{"formula": "the gas-phase oxidative addition Ni(PF3)3 + NH3 → NiH(NH2)(PF3)3", "xc": "transition-state theory with Eckart tunneling on PBE0-D3(BJ)//ωB97X-D3(BJ)", "remark": "the same calculation in ωB97M-V missed its lab check on rates; needs a change of spin, so may be far slower; may be far slower at low pressure; a path in another spin may be far faster", "log10 of the high-pressure-limit rate constant (cm³ molecule⁻¹ s⁻¹) for the triplet pathway at 100 °C": -47.5, "log10 of the high-pressure-limit rate constant (cm³ molecule⁻¹ s⁻¹) for the triplet pathway at 200 °C": -40.2, "log10 of the high-pressure-limit rate constant (cm³ molecule⁻¹ s⁻¹) for the triplet pathway at 300 °C": -35.3, "log10 of the high-pressure-limit rate constant (cm³ molecule⁻¹ s⁻¹) for the triplet pathway at 400 °C": -31.8}
{"formula": "gas-phase reaction Si(CH3)3(OCH3) + Si(NH2)(OSiH3)3 → Si(CH3)3(NHSi(OSiH3)3) + CH3OH", "case": "second reactant: a molecular model of an amino group on oxide; surface modeled: silicon oxynitride", "xc": "transition-state theory with Eckart tunneling on PW6B95-D3(BJ)//ωB97X-D3(BJ)", "remark": "not checked against measurements", "common logarithm of the high-pressure limiting rate coefficient in cm³ molecule⁻¹ s⁻¹ at 100 °C": -37.2, "common logarithm of the high-pressure limiting rate coefficient in cm³ molecule⁻¹ s⁻¹ at 200 °C": -33.3, "common logarithm of the high-pressure limiting rate coefficient in cm³ molecule⁻¹ s⁻¹ at 300 °C": -30.7, "common logarithm of the high-pressure limiting rate coefficient in cm³ molecule⁻¹ s⁻¹ at 400 °C": -28.8}